{"compound": "cerium manganese chloride CeMnCl6", "space_group": "P2/c", "method": "r²SCAN+U", "mass per unit volume [g/cm3]": 3.14, "E_compound − E_competing phases [meV atom⁻¹]": 66}
{"compound": "BBaO4Y", "space_group": "C2/m", "method": "r2SCAN meta-GGA", "mass per unit volume [g/cm3]": 5.13, "E_compound − E_competing phases [meV atom⁻¹]": 72, "cohesive energy E_c [eV/atom]": 6.65}
{"compound": "FeMnO4Si", "space_group": "Pnma", "measured": "density = 4.249 g/cm³ (olivine, 298 K, X-ray diffraction)", "method": "r2SCAN meta-GGA", "mass per unit volume [g/cm3]": 4.33, "E_compound − E_competing phases [meV atom⁻¹]": 65, "cohesive energy E_c [eV/atom]": 5.62}
{"compound": "strontium indium ruthenium oxide SrIn2RuO6", "space_group": "P6_3", "method": "r2SCAN meta-GGA", "mass per unit volume [g/cm3]": 6.47, "E_compound − E_competing phases [meV atom⁻¹]": 83, "cohesive energy E_c [eV/atom]": 4.86}
{"compound": "iron titanium oxide Fe8Ti3O18", "space_group": "C2/m", "method": "r²SCAN+U", "mass per unit volume [g/cm3]": 4.13, "E_compound − E_competing phases [meV atom⁻¹]": 59}
{"compound": "zirconium gallium antimonide Zr5Ga2Sb2", "space_group": "Cmce", "method": "r2SCAN meta-GGA", "mass per unit volume [g/cm3]": 7.15, "E_compound − E_competing phases [meV atom⁻¹]": 26, "cohesive energy E_c [eV/atom]": 5.15, "total DOS at the Fermi energy [per eV per atom]": 0.70}
{"compound": "Ti2FeAl", "space_group": "Fm-3m", "method": "GGA-PBEsol", "mass per unit volume [g/cm3]": 5.20, "E_compound − E_competing phases [meV atom⁻¹]": 176, "total DOS at the Fermi energy [per eV per atom]": 1.21}
{"compound": "actinium cobalt silicide AcCo2Si2", "space_group": "I4/mmm", "method": "r2SCAN meta-GGA", "mass per unit volume [g/cm3]": 7.56, "E_compound − E_competing phases [meV atom⁻¹]": -48, "total DOS at the Fermi energy [per eV per atom]": 0.68}